Calculated properties

| compound | space group | case | functional | remark | result |
|---|---|---|---|---|---|
| In2AlAsSb2 | P3m1 | - | MACE-MPA-0 (machine-learned potential) | - | atomic volume 31.6 Å3/atom |
| cubic Si5Ge3 | #215 | +2.4% biaxial strain in the (111) plane, other dimensions held | MACE-MPA-0 (machine-learned potential) | - | strain energy 13.64 meV/atom; average in-plane stress (tensile positive) 4.011 GPa |
| HfWTi2O8 | Cmmm | - | r²SCAN | - | length of lattice vector a 6.607 Å; lattice constant b 6.670 Å; c lattice constant 6.099 Å; D_calc 7.241 g/cm3; average nearest-neighbour interatomic distance 1.982 Å |
| Hf6FeTeS | P-6 | - | r²SCAN | doubtful | atomic volume 18.9 Å3/atom |